Within DFT (PBEsol), Ni2AuCuIn2 (space group P-6m2, hexagonal) (remark: without LO-TO splitting) is found to have a top optical phonon of 221 cm⁻¹.

Within r²SCAN+D3(BJ), CdZn6Se7 (space group R3m, rhombohedral) ((0001)-plane biaxial strain: -0.75%) is found to have a hole mass (harmonic mean over directions) of 0.448 m_e, an energy relative to the unstrained cell of 1.045 meV/atom and a mean in-plane stress, positive in tension of -0.968 GPa.